formula	symmetry	system	experiment	theory	result
beta-magnesium arsenide	P$\bar{3}$m1, #164	-	Mg3As2 (cubic, Ia-3): band gap = 2.6 eV	HSE06	theoretical direct band gap 1.73 eV
Al$_{2}$GaNi$_{3}$	P6/mmm, #191	-	-	r2SCAN	atomic volume 14 Å^3/atom
MgLiSb	P6$_{3}$mc, #186	-	-	r2SCAN	D$_{calc}$ 3.47 g cm⁻³; E$_{hull}$ (compound itself excluded from the hull) 77 meV per atom; E$_{coh}$ 2.57 eV per atom
Sr2LuBiO6	P21/c	-	-	HSE06	theoretical direct band gap 3.90 eV
K$_{4}$GeSi$_{2}$Te$_{6}$	C2, #5	-	-	r2SCAN	atomic volume 35 Å^3/atom
Be$_{2}$IrRu	Fm$\bar{3}$m, #225	-	-	PBE	theoretical band gap E$_{g}$ 0.0 eV
CdIn$_{2}$S$_{4}$ (cadmium indium sulfide)	I$\bar{4}$, #82	-	CdIn2S4 (spinel, Fd-3m): density = 4.934 g/cm³ (calculated from X-ray cell)	r2SCAN	D$_{calc}$ 4.25 g cm⁻³
Rh$_{2}$KAs$_{2}$	I4/mmm, #139	-	-	r²SCAN with the coupling to phonons	γ (r2SCAN) 4.28 mJ/(mol K²)
InBaTlF$_{6}$	F$\bar{4}$3m, #216	-	-	HSE06	theoretical direct band gap 6.44 eV; D$_{calc}$ 6.02 g cm⁻³; E$_{hull}$ (compound itself excluded from the hull) 120 meV per atom
Ag$_{2}$LuLaTe$_{4}$	Cmm2, #35	-	-	HSE06	theoretical direct band gap 1.29 eV
In$_{2}$Zn$_{2}$La	I4/mmm, #139	compare: elements	-	RPBE	volume V from the Hammer–Hansen–Nørskov functional (RPBE) 23.98 Å^3/atom; RPBE formation energy -0.393 eV per atom
Li2Si6O13	P-1	-	-	r²SCAN+rVV10	theoretical band gap E$_{g}$ 5.8 eV
Zr2SbP	P63/mmc	-	-	r²SCAN, for the best-conducting or the mean polarisation	E$_{pl}$ of the lowest plasmon mode (best-conducting or average polarization) 18.01 eV
Sn$_{2}$InRh$_{2}$	P$\bar{3}$m1, #164	-	-	r2SCAN	atomic volume 19 Å^3/atom
V$_{2}$AlCoO$_{8}$	Cm, #8	-	-	PBE	ΔE$_{f}$ -2.2 eV per atom
AlNbTi$_{2}$	Cmcm, #63	-	-	r2SCAN	D$_{calc}$ 5.34 g cm⁻³; E$_{hull}$ (compound itself excluded from the hull) -11 meV per atom; E$_{coh}$ 5.15 eV per atom; total density of states (TDOS) at E$_{F}$ 0.70 per eV per atom